Crystal & Symmetry & System & Theory & Remark & Result \\
\hline
amorphous mixed oxide of indium, gallium and zinc in the atomic proportions 1:3:6 & - & Zn atom (bonded to 4 O; 3.31 Å from the defect) at interstitial H (charge -1; as a hydroxyl; nearest metals Zn at 2.5 Å, Ga at 2.5 Å, In at 2.6 Å, Zn at 2.6 Å and Zn at 2.9 Å) & DFT (r2SCAN) & not checked against measurements; a learned potential made the glass; metals trap two of the electrons, and in HSE06 such forms are almost never as stable as charge +1; includes a lasting rearrangement of the glass; without the cell's charged background, about 0.2 eV higher per unit of positive charge; with the core hole its sign may differ & initial-state ΔBE(Zn 1s) vs. the Zn mean in the defect-free film -0.12 eV; initial-state Zn 1s core-level binding energy shift relative to the same atom in the defect-free structure 0.15 eV \\
Rh & Fm-3m & free-standing 1.76 nm thick (111) film, 8 atomic layers, with 8 N atoms/nm² adsorbed in an ordered layer on the top face & PBEsol on rescaled r2SCAN geometries & this method missed its lab check on elements' work functions & work function Φ averaged over both faces 5.65 eV \\
the gas-phase reaction [GaF]2 → 2 GaF & - & - & a collision-limit estimate on r2SCAN-D4//PBE0-D3(BJ) & not checked against measurements & upper-limit estimate of log10(k∞ / s⁻¹) at T = 200 °C 6.0; upper-limit estimate of log10(k∞ / s⁻¹) at T = 300 °C 7.7; upper-limit estimate of log10(k∞ / s⁻¹) at T = 400 °C 9.0 \\
wurtzite Al0.75Sc0.25N doped with 16.7% La on the cation sites & - & (0001) film at -1% biaxial strain, one quasi-random Al28Sc12La8N48 cell, lowest unconstrained path found for polarization reversal in 48 formula units & DFT (r2SCAN) & not checked against measurements; the path passes a structure below both polar states; the saddle is unconfirmed & energy barrier for polarization reversal 18.9 meV per formula unit \\
Mg-doped layered hexagonal ZnO (4.17% of cation sites, layers held flat) & - & stress-free, one quasi-random Zn46Mg2O48 cell & DFT (r2SCAN) & not checked against measurements & total energy relative to the wurtzite structure 111.2 meV per formula unit \\
gaseous SiHFCl⁺ & - & singlet, cation of: chlorofluorosilyl radical & ωB97X-D3(BJ) & - & net atomic charge of silicon in the Hirshfeld scheme 0.86 e; net atomic charge of hydrogen in the Hirshfeld scheme 0.06 e; net atomic charge of fluorine in the Hirshfeld scheme -0.09 e; net atomic charge of chlorine in the Hirshfeld scheme 0.16 e \\
gaseous PCl2(NEtMe) & - & name: dichloro(ethylmethylamino)phosphine & binary-encounter-Bethe (BEB) theory on Hartree-Fock orbitals with an ωB97M-V threshold & not checked against measurements & σ_ion (total, electron impact, 10 eV) 0.145 Å²; σ_ion (total, electron impact, 12 eV) 0.684 Å²; σ_ion (total, electron impact, 15 eV) 2.36 Å²; σ_ion (total, electron impact, 20 eV) 6.57 Å²; σ_ion (total, electron impact, 30 eV) 12.8 Å²; σ_ion (total, electron impact, 50 eV) 18.0 Å² \\
w-AlN & - & B_Al–Si_Al complex, in its lowest form at each charge & hybrid DFT (HSE06) & not checked against measurements & variation in defect formation energy with Fermi level at the top of the valence band, charge state +1, isotropic volume change of -1.5% -218 meV; variation in defect formation energy with Fermi level at the top of the valence band, charge state +1, isotropic volume change of +1.5% 203 meV; strain-induced shift in formation energy under +2% in-plane biaxial strain on (001), q = +1, EF = E_VBM 486 meV; formation enthalpy change of the defect in charge state +1 with uniaxial loading along [100] to -1% strain, preferred orientation, Fermi energy at the valence-band edge -155 meV; formation enthalpy change of the defect in charge state +1 with uniaxial loading along [100] to +1% strain, preferred orientation, Fermi energy at the valence-band edge 57 meV \\